## a-HfO2 (6.7 F/nm²), surface Hf atom (bonded to 3 O and 3 F, and to N of the adsorbate; 2.7 Å below the adsorbate-free surface's top heavy atom) beside intact adsorbed NH3, at a coverage of 0.84/nm²
HSE06 ΔSCF on r2SCAN+rVV10 geometries results
remark: its lab check passed, but had no case like this; one small patch, and a learned potential made the glass; the surface is metastable, as it has a lower form; its calibration, in a metal, may not carry over; a bond of the surface opens; less sure for a transition metal in a compound
core-level Hf 4f7/2 binding energy (from the vacuum level of the adsorbate-free surface, calibrated to one measured line): 22.52 eV